With rev-vdW-DF2, we obtain for monoclinic CdPbSe₂ (cadmium lead selenide) (space group C2/m, no. 12) a volume of 26.9 Å³/atom.